DFT results

cubic Mg3CdTe4 (P-43m, cubic), Bi incorporated on the Mg sublattice, alloy with an ordered atomic arrangement / HSE (remark: spin-orbit coupling matters here, and is left out; the host's gap may be too narrow) / E(0/+) - E_VBM 1.88 eV / E_CBM - E(0/+) 0.87 eV / E(-/0) - E_VBM 2.30 eV / E_CBM - E(-/0) 0.45 eV
rhombohedral perovskite LAO, Bi incorporated on the Al sublattice, overall spin moment 0 μB when the defect charge is +2, 1 μB when it is +1 / r²SCAN (remark: one charge is never the lowest (negative U); this method missed its lab check) / E(+/2+) - E_VBM 2.28 eV / E_CBM - E(+/2+) 2.11 eV